[HISS] hafnium orthosilicate (I4_1/amd), nitrogen on the oxygen site, net spin 0 μB at charge +5 and 1 μB at charge +4, in a metastable form at charge +4 (remark: it has rearranged away from the named sites; the same atoms are lower as another defect; an unsure charge correction; such values missed their lab check): vertical photoluminescence energy for electron capture at charge +5 = 5.11 eV, vertical hole photoionization energy of the defect in charge state +5 = 3.10 eV
[r²SCAN] cubic indium(III) phosphide (F-43m), rhodium on the indium site, net spin 0 μB at charge +2 and 1 μB at charge +1 (remark: such energies were too low in their lab check): vertical photoluminescence energy for electron capture at charge +2 = 0.81 eV, vertical hole photoionization energy of the defect in charge state +2 = 0.22 eV
[HSE06] rutile titania (P4_2/mnm), osmium on the titanium site, net spin 3 μB at charge +1 and 2 μB at charge 0 (remark: depends on the cell's size; the host also self-traps holes; such energies were too low in their lab check): vertical optical emission energy, defect to valence band, charge 0 before capture = 1.39 eV, vertical hole photoionization energy of the defect in charge state +1 = 3.18 eV
[DD-r2SCAN] 2H-aluminum nitride, defect pair of scandium on the aluminum site and an aluminum vacancy, net spin 1 μB at charge -2 and 0 μB at charge -3, in a metastable form at charge -2 (remark: such values missed their lab check): vertical photoluminescence energy for electron capture at charge -2 = 2.42 eV, vertical excitation energy from the defect level to the CBM, initial charge state -3 = 4.17 eV, vertical optical emission energy, defect to valence band, charge -3 before capture = 2.48 eV, vertical hole photoionization energy of the defect in charge state -2 = 4.23 eV
[HISS] bixbyite indium(III) oxide (Ia-3), defect pair of nitrogen on the oxygen site and an oxygen vacancy, net spin 1 μB at charge +2 and 0 μB at charge +1, in a metastable form at charge +1 (remark: one charge is never the lowest (negative U); such values missed their lab check): vertical photoluminescence energy for electron capture at charge +2 = 0.52 eV, vertical excitation energy from the defect level to the CBM, initial charge state +1 = 2.87 eV
[HISS] low quartz (silicon dioxide), defect pair of zirconium on the silicon site and a silicon vacancy, net spin 1 μB at charge +1 and 0 μB at charge 0 (remark: such values missed their lab check): vertical photoluminescence energy for electron capture at charge +1 = 5.20 eV, vertical hole photoionization energy of the defect in charge state +1 = 3.77 eV
[r²SCAN] monoclinic hafnia (P2_1/c), defect pair of silicon on the hafnium site and an oxygen vacancy, on the O site with 3 Hf neighbours at a mean 2.08 Å, net spin 0 μB at charge 0 and 1 μB at charge -1 (remark: the host also self-traps holes; such energies were too low in their lab check): vertical optical emission energy, defect to valence band, charge -1 before capture = 2.60 eV
[r²SCAN] 4H-silicon carbide (P6_3mc), defect pair of chlorine on the carbon site and vanadium on the silicon site, on the quasi-cubic site of C and the quasi-cubic site of Si, net spin 3 μB at charge +1 and 2 μB at charge 0 (remark: the spin is unsure; such energies were too low in their lab check): vertical photoluminescence energy for electron capture at charge +1 = 0.11 eV, vertical excitation energy from the defect level to the CBM, initial charge state 0 = 0.74 eV, vertical optical emission energy, defect to valence band, charge 0 before capture = 1.86 eV, vertical hole photoionization energy of the defect in charge state +1 = 2.49 eV
[HSE06] hexagonal boron nitride, boron vacancy, net spin 1 μB at charge 0 and 2 μB at charge -1 (remark: may be a broken-symmetry spin state; such energies were too low in their lab check): vertical photoluminescence energy for electron capture at charge 0 = 3.50 eV, vertical excitation energy from the defect level to the CBM, initial charge state -1 = 4.39 eV, vertical optical emission energy, defect to valence band, charge -1 before capture = 1.16 eV, vertical hole photoionization energy of the defect in charge state 0 = 2.04 eV
[r²SCAN] hexagonal lanthana, cobalt on the lanthanum site, net spin 2 μB at charge -2 and 1 μB at charge -3 (remark: it has rearranged away from the named sites; the host also self-traps holes; such energies were too low in their lab check): vertical optical emission energy, defect to valence band, charge -3 before capture = 3.12 eV
[HSE06] diamond cubic silicon (Fd-3m), defect pair of a substitutional gold atom and an oxygen interstitial defect, net spin 0 μB at charge +1 and 1 μB at charge 0 (remark: such energies were too low in their lab check): vertical photoluminescence energy for electron capture at charge +1 = 0.75 eV, vertical excitation energy from the defect level to the CBM, initial charge state 0 = 0.96 eV, vertical optical emission energy, defect to valence band, charge 0 before capture = 0.18 eV, vertical hole photoionization energy of the defect in charge state +1 = 0.39 eV
[HSE06] rutile germania (P4_2/mnm), yttrium on the germanium site, net spin 2 μB at charge +1 and 1 μB at charge 0 (remark: such energies were too low in their lab check): vertical photoluminescence energy for electron capture at charge +1 = 2.39 eV, vertical hole photoionization energy of the defect in charge state +1 = 1.38 eV